Simulation summary

formula & symmetry & system & experimental value & method & remark & result \\
\hline
ScPdNiGa (110) & F-43m & 10.9 Å film & - & HSE06 & - & work function Φ 3.91 eV \\
ilmenite-type CaSnO3 (11-20) & - & 8.3 Å film & - & GGA-PBEsol & - & γ_surf 1.22 J/m2 \\
Y3Pt2AuZn3 (10-10) & P-62m & 18.9 Å film & - & GGA-PBEsol & - & work function Φ 3.33 eV \\
CaMg4La5 (110) & P4/mmm & 5.6 Å film & - & GGA-PBEsol & - & calculated band gap Eg 0.00 eV \\
ordered CdS0.5Te0.5 & Pmn2_1 & neutral Va_Cd (next to 3 S and 1 Te), 32-atom cell & - & HSE06 & - & calculated largest gap near EF 1.421 eV; calculated energy separation between the highest filled and lowest empty states 0.000 eV \\
Mg2LaY2 (001) & Cmcm & 11.0 Å film & - & r²SCAN+SOC & - & DOS within ~0.2 eV of EF 1.258 states/eV per atom \\
Pt3Ni & Pmmm & (110) surface, 6.6 Å film & - & r²SCAN & - & average nearest-neighbor distance ⟨dNN⟩ 2.674 Å; distance between the top and bottom atomic planes of the slab 4.568 Å; shortest interatomic contact 2.655 Å \\
Na2H2Ni3P2O10 & P-1 & As_O (site 3 of 4), 1 in 20 & - & r²SCAN & - & lattice parameter a 5.114 Å; unit-cell edge length b 5.641 Å; c 7.672 Å; ⟨dNN⟩ at the dopant site 2.234 Å; volume change per atom 4.672 % \\
Ti3ZnN & P6_3/mmc & - & - & r²SCAN & - & lattice parameter a 5.683 Å; c 4.877 Å \\
Bi2S3 & R-3c & - & Bi2S3 (bismuthinite, Pnma): formation enthalpy = -143.1 kJ/mol & r²SCAN & - & formation energy from the elements -0.40 eV/atom \\
ZrNb2C2 & Immm & - & - & rVV10 & doubtful: it includes the strain energy of another functional's geometry & formation energy from the elements -0.64 eV/atom \\
La3Zn2Ga & P4/mmm & Li_Zn, 1 in 8 & - & MGGAC & - & DOS within ~0.4 eV of EF 0.863 states/eV per atom \\
Zr4CuAs (101) & P4/mcc & 8.3 Å film & - & N12 & - & DOS within ~0.2 eV of EF 1.149 states/eV per atom \\
Sr2Au4Ga3Al & C222 & - & - & GGA-PBEsol & - & DOS within ~0.4 eV of EF 0.436 states/eV per atom \\
TiPt2Al & P4/mmm & (110) surface, 8.0 Å film & - & HISS+SOC & - & DOS within ~0.2 eV of EF 0.372 states/eV per atom \\
D019 WIr3 & P63/mmc & - & - & SOGGA & - & DOS within ~0.4 eV of EF 0.556 states/eV per atom \\
Ge2Sb2Se5 & P-3m1 & free-standing 2D crystal, 1 layer & - & HSE06@PBE & - & calculated Eg (direct) 0.917 eV \\
Fr4Mg2Se3S & Cm & - & - & PET-MAD-S 1.6 (machine-learned potential) & - & highest zone-center phonon frequency of the computed cell 342.2 cm⁻¹; E_mix (ref. Fr2MgS2 and Fr2MgSe2, both Ibam) -4.451 meV/atom \\
Sr2IrN2 & I4/mmm & neutral Va_Sr, 25-atom cell, from the pure elements & - & GGA-PBEsol & - & formation energy 3.25 eV \\
Sc3ZrCo8 & R3m & Cd_Sc (next to 12 Co, 1 Sc and 3 Zr), 1 in 9 & - & HSEsol & - & DOS within ~0.4 eV of EF 0.421 states/eV per atom; spin polarization ratio near the Fermi energy 4.31 %; M_tot per cell 34.01 μ_B; largest local magnetic moment (spin contribution) 1.879 μ_B \\
Y4Ni2InSn4 & P-1 & neutral Va_Y (16-fold site), 33-atom cell, from the pure elements & - & SOGGA11 & doubtful: it includes the strain energy of another functional's geometry & formation energy 3.11 eV \\
Hf2S & P6_3/mmc & Ga_Hf, 1 in 16 & - & r²SCAN & - & substitutional energy 1.06 eV \\
V2GaC & P6_3/mmc & Cl_C, 1 in 8 & - & HSE06 & doubtful: it includes the strain energy of another functional's geometry & substitutional energy 3.99 eV \\
Ni2B & I4/mcm & Mn_Ni, 1 in 16 & - & r²SCAN & - & substitutional energy -0.02 eV \\
RuRh2NiAl4 (110) & P4mm & 10.5 Å film & - & GGA-PBEsol & - & DOS within ~0.2 eV of EF 0.408 states/eV per atom \\
Mg8ScPt6 & R-3 & - & - & HSE06 & - & DOS within ~0.4 eV of EF 0.324 states/eV per atom \\
Zr4N & Cmce & - & - & r²SCAN & - & DOS within ~0.2 eV of EF 0.651 states/eV per atom \\
Si4Ge3Sn & Pmm2 & neutral Ge-on-Sn antisite, 32-atom cell, from the pure elements & - & r²SCAN & - & formation energy -0.37 eV \\
CaAgZn4 & F-43m & neutral Va_Zn, 24-atom cell & - & LDA+SOC & doubtful & DOS within ~0.4 eV of EF 0.348 states/eV per atom \\
CaLaAgTe3 & Cmcm & - & - & r²SCANh & - & calculated band gap Eg 1.69 eV \\
LuRhSn & P31m & Pt_Rh (next to 6 Lu and 3 Sn), 1 in 9 & - & HSE06 & doubtful: it includes the strain energy of another functional's geometry & substitutional energy -0.80 eV \\
Ba2PtAs2 & C2/m & - & - & r²SCAN & - & DOS within ~0.2 eV of EF 0.411 states/eV per atom \\